Crystal; Space group; Case; Functional; Result
Al3Sc; Pm-3m; B bound to the Al vacancy, B next to 4 Al and 4 Sc; r²SCAN; "Bader charge of B -2.28 e; Bader volume of B 21.7 Å³"
MgO; Fm-3m; hydrogen–boron complex (H_i–B_Mg), charge +2, atom: B with 3 O at 1.39 to 1.40 Å and 3 Mg at 2.39 to 2.42 Å, part of the defect; r²SCAN; Bader charge of B (ground state) 2.32 e
TaSi2; P6_222; B substituting for Si at the (0001) stacking fault, with a shift of 1/6[2-1-10]; r²SCAN; "Bader charge of B (on the site nearest the fault plane) -0.82 e; distance from B to its nearest atom (on the site nearest the fault plane) 2.297 Å; Bader charge of B (far from the fault) -0.78 e; distance from B to its nearest atom (far from the fault) 2.426 Å; relaxation volume (far from the fault) -5.5 Å³"
monoclinic HfO2; P21/c; interstitial B, charge +1, atom: B with 2 O at 1.41 to 1.43 Å and 3 Hf at 2.45 to 2.67 Å, part of the defect; r²SCAN; Bader charge of B (ground state) 1.10 e